Computed values

At the PBEsol+SOC level, Hf2SSe2Te (P3m1) shows a density of states within about 0.2 eV of the Fermi level of 0.203 states/eV per atom.